First-principles data

Q: What does r²SCAN give for an O atom (neighbours Ga at 1.85 Å (which has 4 O), In at 2.14 Å (4 O), Zn at 2.17 Å (4 O), Zn at 2.48 Å (5 O); 1.66 Å from the defect) at an O vacancy (charge +1; the missing O was bonded to 1 In, 1 Ga and 1 Zn; nearest metals In at 1.8 Å, Ga at 2.2 Å, Zn at 2.2 Å, Zn at 2.8 Å and Ga at 3.0 Å) in amorphous InGaZnO4 generated with a cooling rate of 3 K/ps (remark: not checked against measurements; a learned potential made the glass; it may ionize in a larger cell; this form is never the stable one in HSE06)?
A: The contact hyperfine parameter for O-17 is -77.0 MHz, the smallest-magnitude principal value of the ¹⁷O hyperfine tensor is -65.0 MHz, the intermediate-magnitude principal value of the ¹⁷O hyperfine tensor is -65.0 MHz and the ¹⁷O hyperfine coupling Azz (largest-magnitude principal value) is -101 MHz.